Simulation summary

[r²SCAN-L] RuGa₂Al₆ (space group P31m), neutral antisite ruthenium on the aluminum sublattice (RuAl) (13-fold site), 27-atom cell, chemical potentials of the pure elements (remark: doubtful: it includes the strain energy of another functional's geometry): formation energy = -0.26 eV
[HSE06] Hg₂Zn₆S₅Se₃ (space group R3m): calculated widest gap near the Fermi level = 0.800 eV, calculated gap between filled and empty levels = 0.800 eV
[PBEsol] Ga₂Al₃N₅ (space group C2/m): bulk modulus = 251 GPa
[r²SCAN] Ti₂VMo₅N₄ (space group Pmm2), neutral native nitrogen interstitial (Nᵢ), calculated in a cell of 24 atoms: largest shift of a host atom = 0.156 Å
[MACE-MPA-0 (machine-learned potential)] CsKNa₂Te₂ (space group P2₁/m): shear modulus (Hill average) = 7.43 GPa, Young's modulus (Hill average) = 19.35 GPa, Poisson's ratio (Hill average) = 0.302, longitudinal speed of sound in a polycrystal = 2.765 km/s, transverse speed of sound in a polycrystal = 1.472 km/s, elastic Debye temperature = 145.4 K
[HSE06] Ag₂SnS₂Te(100) surface (space group Cmc2₁), d_slab = 6.1 Å: calculated smallest direct gap = 2.335 eV
[LDA] antiperovskite Ba3SnO (space group Pm-3m): shear modulus (Hill average) = 28.64 GPa, Young's modulus (Hill average) = 70.99 GPa, elastic constant C11 = 84.83 GPa, elastic constant C12 = 25.60 GPa, elastic constant C44 = 28.01 GPa, Poisson's ratio (Hill average) = 0.239
[HSEsol+SOC] Ta3WMo2 (space group Cmmm), (100) surface, 6.9 Å film (remark: doubtful): density of states within about 0.2 eV of the Fermi level = 0.805 states/eV per atom
[PBEsol] La₂Pd₄GaAs₃ (space group P4̄m2), neutral boron interstitial (Bᵢ), calculated in a cell of 30 atoms: density of states within about 0.4 eV of the Fermi level = 0.424 states/eV per atom
[r²SCAN] CaNiPN(100) surface (space group P4/nmm), d_slab = 7.2 Å: work function = 3.22 eV
[rev-vdW-DF2] Sc₂Ir₆B (space group Fm3̄m), yttrium at the scandium position (YSc), 1/8 substitution (remark: doubtful): density of states within about 0.4 eV of the Fermi level = 0.463 states/eV per atom
[HSE06] In₃Ga₂AsSb₄(100) surface (space group Imm2), d_slab = 8.9 Å: ionization potential = 4.90 eV
[SevenNet-l3i5 (machine-learned potential)] ScPdNiGa (space group F4̄3m): elastic constant C11 = 130.0 GPa, elastic constant C12 = 130.9 GPa, elastic constant C44 = 30.05 GPa
[r²SCAN] Be₂SeTe (space group I4̄2d): onset of strong absorption (10 per μm) = 4.450 eV, reflectance at 589 nm = 20.88 %, refractive index at 589 nm = 2.683, extinction coefficient at 589 nm = 0.000, refractive index at 193 nm = 2.603, extinction coefficient at 193 nm = 2.885
[PBEsol] Ba₂Cu₄Zn₅(001) surface (space group C2/m), d_slab = 18.7 Å: surface energy = 0.84 J/m2
[revPBE0] Tl2ZrS3 (space group P21/m): calculated widest gap near the Fermi level = 2.133 eV, calculated gap between filled and empty levels = 2.133 eV